| Formula | Space group | Case | Method | Remark | Electron effective mass [mₑ] | experiment |
|---|---|---|---|---|---|---|
| CH8N4O4S | P-1 | - | optB88-vdW | doubtful | 5.98 | - |
| C10H8N2O2S | P-1 | - | HSE06+D3(BJ) | - | 2.28 | - |
| Sc2Al3BN6 | R3, No. 146 | - | PBEsol | - | 2.21 | - |
| rhombohedral LaGaO3 | R-3c | - | r2SCAN | - | 0.49 | - |
| Sc2Si4O11 | P-1 | +0.8% uniaxial strain along [100] | r2SCAN+D3(BJ) | - | 1.63 | - |
| Al5Ga3N8 | C222, No. 21 | - | TASK | - | 0.37 | - |
| In3Y4BN8 | P3m1, No. 156 | - | HSE06 | - | 0.15 | - |
| AgAlS2 | R3m | - | HSE06 | - | 0.21 | - |
| CdIn4P4S | R3m | +1% biaxial strain in the (0001) plane | PBEsol | - | 0.05 | - |
| PbGe2Cl6 | C2/m, No. 12 | -3% [100] uniaxial strain, lateral dimensions fixed | optB88-vdW | - | 0.50 | - |
| Zr3Si4C7 | R3m, No. 160 | - | SOGGA | doubtful | 0.51 | - |
| CIN | P4/nmm, No. 129 | - | optB88-vdW | - | 1.40 | - |
| La4SeS3O4 | Cm, No. 8 | at p = 2 GPa | PBEsol+D3 | - | 0.50 | - |
| ZnTiCl6 | R-3, No. 148 | - | PBEsol | - | 1.55 | - |
| Al6Si5 | R-3c | -1% uniaxial strain along [0001] | PBEsol | - | 0.25 | - |
| C12H16CdN2S8 | C2/m | -0.8% biaxial strain in the (010) plane | r2SCAN+rVV10 | doubtful | 1.64 | - |
| Ca2CrVO6 | C2/m, No. 12 | fixed Ca2CrTaO6 cell | r2SCAN | doubtful | 1.01 | - |
| Pb2ZrO2Se2 | I4/mmm, No. 139 | - | SOGGA | - | 0.25 | - |
| KPF6 | R-3 | - | HSE06 | - | 0.59 | - |
| alpha-PbO2-type magnesium hydride | - | +1.6% [010] uniaxial strain, lateral dimensions fixed | r2SCAN+D4 | - | 0.53 | - |
| LuOBr | Pmmn | - | HLE17 | - | 1.40 | - |
| Rb3NbSe3Te | Cc, No. 9 | - | LDA | - | 0.96 | - |
| Ca2MnCl6 | R-3, No. 148 | - | r2SCAN+rVV10 | - | 2.66 | - |
| β-acetonitrile (C2H3N) | Cmc21 | at 3 GPa | r2SCAN+D3(BJ) | - | 0.97 | - |
| Al4GaN5 | I-4, No. 82 | - | PBEsol | doubtful | 0.37 | - |
| C10H10Br4N2Pt | C2/m, No. 12 | - | HSE06+D3(BJ) | - | 2.57 | - |
| fcc argon | - | - | r2SCAN | - | 0.61 | electron mass = 0.5 m_e (solid, from Wannier series of Xe impurity, impurity exciton spectra) |
| calcium titanium oxide | P4/mbm, No. 127 | - | PBEsol | - | 0.56 | - |
| CaPdO3 | P63mc, No. 186 | - | r2SCAN | doubtful | 2.99 | - |
| KBaP | F-43m, No. 216 | biaxial ε∥ = -2.4%, (110) plane | AK13 | - | 1.39 | - |
| MgBeMn2Te4 | Cm, No. 8 | +4.5% [010] uniaxial strain, lateral dimensions fixed | HSE06 | - | 0.74 | - |
| calcite-type manganese(II) carbonate | - | [0001] axis strained uniaxially by -2% | r2SCAN | - | 1.31 | - |